DFT results

r2SCAN+rVV10 run on Rb₂PdCl₃I [Amm2, #38], (110) face, 6.2 Å thick film finished: ionization potential = 5.42 eV
HSE06 hybrid DFT run on Cu2C3S3 [P-1], Be substituting for S (site 1 of 3), 1 in 12 finished: density of states within about 0.4 eV of the Fermi energy = 0.124 states/eV per atom
EAM (force field) run on Au [Im3̄m, #229], (311) face, 12.2 Å thick film finished: surface formation energy = 0.81 J/m2 [measured: Au (Fm-3m): mean surface energy 1.39 J/m² (at melting point)]
WC run on Hf₄InC₂As [P6̄m2, #187], neutral native indium interstitial (Inᵢ), 32-atom simulation cell finished: density of states within about 0.4 eV of the Fermi energy = 0.271 states/eV per atom